First-principles data

CdMg3S2Te2 (Pm), +1.5% biaxial strain in the (001) plane by PBEsol (remark: doubtful) => static dielectric constant 9
CdCu2SiSe3Te (Cm) by HSE06 => average volume per atom 24 Å³/atom
ScInCu2O4 (C2/m) by r2SCAN => bulk modulus K 143 GPa
indium(II) telluride (InTe) (R3m) by rVV10 => min. optical phonon freq. at Γ (imag. as negative) 31.77 cm⁻¹
Zn5Se3Te2 (Imm2) by PBEsol => bulk modulus K 58 GPa
In3Sc4N7 (R3m), -4.5% [0001] uniaxial strain, lateral dimensions fixed by PBEsol => uniaxial tensile stress (negative in compression) -18.06 GPa
Mo2Nb3 (Fmmm) by SG4 => average volume per atom 17 Å³/atom
copper(I) tetracyanoborate (CuBC4N4) (P-43m), (111)-plane biaxial strain: +2.4% by PBEsol => static dielectric constant 3
CuLiSi4P6 (Cm) by r²SCAN+rVV10 => average volume per atom 18 Å³/atom
AgRh2La2 (P2/m) by r2SCAN => average volume per atom 24 Å³/atom
Mn4BC (I422) by LDA => formation energy from the elements -0.2 eV/atom
Zn2Al2Se5 (P-3m1) by DD-r²SCANH => theoretical smallest valence-to-conduction band gap at the same k-point 1.833 eV